Simulation summary

formula, symmetry, theory, result
tetragonal SrMn₂Co₂Al₂Ge₂, I4mm, DFT (r2SCAN), theoretical electronic band gap 0.0 eV
orthorhombic CuFeSc₂O₆, Amm2, r²SCAN+U, net spin moment 0.0 μB per atom
GaTe3Cl4, P1, r²SCAN+rVV10, net spin moment 0.0 μB per atom
cubic Co₇Al, Im3̄m, DFT (r2SCAN), max. atomic moment 2.11 μB; saturation magnetisation μ_0M_s 1.68 T; abs(P(EF)) 64 %; energy of the lowest non-ferromagnetic order relative to the ferromagnetic state 145 meV per magnetic atom
orthorhombic Pr₂Mn₄GeSiC₂, Amm2, DFT (r2SCAN), D_calc 6.55 g cm⁻³; density of states at the Fermi energy 0.419 per eV per atom
triclinic BaZnW₂Te₆, P1̄, DFT (r2SCAN), cell volume per atom 33 Å3/atom
Ag2BiGeO5, P-1, r²SCAN+rVV10, max. atomic moment 0.37 μB; saturation magnetisation μ_0M_s 0.00 T; energy of the lowest non-ferromagnetic order relative to the ferromagnetic state -24.5 meV per magnetic atom
MgMnGeTe3, Pmn21, r²SCAN+rVV10, theoretical electronic band gap 0.3 eV